Compound & Space group & Case & Theory & Remark & Formation energy [eV/atom] & measured \\
\hline
MoSe2Te2W & P-6m2 & - & PBE+D3(BJ) & - & -0.40 & - \\
Fe12Co10ZnB6 & Fm-3m & - & DFT-PBE & - & -0.16 & - \\
Ag2NiPdSn4 & P-3m1 & - & SevenNet-l3i5 (machine-learned potential) & - & -0.19 & - \\
SmGd3Al4O12 & Pm & - & PBE+U & - & -3.69 & - \\
Sc2Se2Te & R-3m & - & DFT (LDA) & doubtful: it includes the strain energy of another functional's geometry & -1.46 & - \\
Br6SeTl2 & Fm-3m & - & SevenNet-0 (machine-learned potential) & - & -0.62 & - \\
As4Na4NbSb & I222 & - & PET-MAD-S 1.6 (machine-learned potential) & - & -0.42 & - \\
La2O5Re & P4/n & - & DFT-PBEsol & - & -2.87 & - \\
Pt3S4Se2 & P-3m1 & - & DFT (LDA) & doubtful: it includes the strain energy of another functional's geometry & -0.43 & - \\
MoTe4Ti & P-6m2 & - & rev-vdW-DF2 & - & -0.40 & - \\
4H-SiC & P63mc & started as P63mc (form 1) & DFT-PBE & - & -0.27 & formation enthalpy -66.6 kJ/mol (4H) \\
CdCuEuPd & F-43m & - & DFT-PBEsol & - & -0.28 & - \\
Ag2AuCl6Y & Fm-3m & - & MS2 & doubtful: it includes the strain energy of another functional's geometry & -0.70 & - \\
Cr4B6O15 & P1 & - & PBE+U & - & -2.64 & - \\
Fe2MnNi9 & P4/mmm & - & RPBE & doubtful: it includes the strain energy of another functional's geometry & -0.08 & - \\
IrCuGe2 & Pnnm & - & RPBE & - & -0.14 & - \\